DFT results

Within HSE06 on r2SCAN geometries, Mg-doped InSb (F-43m, 4.5×10²⁰ cm⁻³, 3.12% of In sites substituted) (ordered doping with neutral centers, lattice parameters constrained to undoped r2SCAN+rVV10 values, excluding spin-orbit coupling) (remark: not checked against measurements) is found to have a number of free holes per dopant of 1 and a computed band gap of the undoped host of 0.317 eV.
Si$_{3}$Ge:Tl (P-4m2, [Tl] = 7.5×10²⁰ cm⁻³, 2.08% of Si sites) (ordered alloy, neutral dopants (periodic supercell), site neighbored by 2 Si and 2 Ge, pristine r2SCAN lattice, site symmetry mm2, spin-orbit coupling excluded) was studied in LAK on r2SCAN geometries (remark: not checked against measurements; another form is close in energy, and other methods may prefer it), where its number of free holes per dopant equals 1.
Si$_{3}$Ge:In (P-4m2, [In] = 3.8×10²⁰ cm⁻³, 3.12% of Ge sites) (neutral dopants arranged periodically in an ordered alloy, fixed undoped r2SCAN cell, without spin-orbit interaction) was studied in HSE06 on r2SCAN geometries (remark: not checked against measurements), where its number of free holes per dopant equals 1 and its computed band gap of the undoped host equals 0.905 eV.
Within r2SCAN, ZnTe (F-43m) with 6.25% of the Zn atoms replaced by Li (1.1×10²¹ cm⁻³) (ordered doping with neutral centers, lattice parameters constrained to undoped r2SCAN+rVV10 values, excluding spin-orbit coupling) (remark: not checked against measurements) is found to have a number of free holes per dopant of 1.
Within TASK on r2SCAN+rVV10 geometries, Sb-doped 2H-WSe$_{2}$ (P63/mmc) with 2.08% of Se sites substituted (6.7×10²⁰ cm⁻³) (layered bulk, neutral dopants in a periodic supercell, undoped r2SCAN+rVV10 lattice parameters, without SOC) (remark: not checked against measurements) is found to have a number of free holes per dopant of 1.
AlAs (F-43m) with 6.25% of the Al atoms replaced by Be (1.4×10²¹ cm⁻³) (periodic charge-neutral doping, pristine r2SCAN lattice constants, SOC not included) was studied in r2SCAN (remark: not checked against measurements), where its number of free holes per dopant equals 1.
GaAlAs$_{2}$:Be (P-4m2, [Be] = 6.8×10²⁰ cm⁻³, 6.25% of Al sites) (neutral dopants arranged periodically in an ordered alloy, fixed undoped r2SCAN cell, without spin-orbit interaction) was studied in HSE06 on r2SCAN geometries (remark: not checked against measurements), where its number of free holes per dopant equals 1 and its computed band gap of the undoped host equals 1.825 eV.
diamond (Fd-3m) with B on 0.781% of the C sites (1.4×10²¹ cm⁻³) (periodic array of neutral dopants, at the undoped r2SCAN lattice, no spin-orbit coupling) was studied in HSE06 on r2SCAN geometries (remark: not checked against measurements), where its number of free holes per dopant equals 1 and its computed band gap of the undoped host equals 5.295 eV.
Within r2SCAN on r2SCAN+rVV10 geometries, γ-InSe (R3m) with Zn on 6.25% of the In sites (1.1×10²¹ cm⁻³) (bulk layered crystal, periodic array of neutral dopants, site beside 3 Se and 1 In (in its layer's lower half, along z), at the undoped r2SCAN+rVV10 lattice, site symmetry 3m, no spin-orbit coupling) (remark: not checked against measurements; another form is close in energy, and other methods may prefer it) is found to have a number of free holes per dopant of 1.